First-principles data

InGaAlBAs4 in I-4; HSE06; calculated Eg^dir 1.652 eV
Cl₃Cs₂Tl in Immm, orthorhombic, -0.75% (001) biaxial strain; SCAN0; calculated Eg^dir 6.057 eV
Ga₃Se₂Te in Cm, monoclinic, +0.5% (001) biaxial strain; HSE06+D3(BJ); calculated Eg^dir 1.458 eV; energy relative to the unstrained structure 0.314 meV atom⁻¹; average in-plane normal stress (+ tensile, − compressive) 0.369 GPa
bismuth orthophosphate in Cmcm, orthorhombic; PBEsol; calculated Eg^dir 4.068 eV
LiNbSe₃ in R3c, rhombohedral; r2SCAN0; calculated Eg^dir 2.169 eV
BiO₆SbSr₂ in R3̄, rhombohedral, P = 4 GPa; GW (G0W0@HSE06); calculated Eg^dir 4.840 eV
ordered SnS₀.₂₅Se₀.₂₅Te₀.₅ in R3m, rhombohedral; HSE06; calculated Eg^dir 0.384 eV
wurtzite ZnS in P63mc, +2% biaxial strain in the (10-10) plane; DD-RSH-CAM; calculated Eg^dir 3.736 eV [experiment: unstrained ZnS (2H, P63mc): band gap = 3.91 eV (2 K, gap at Gamma)]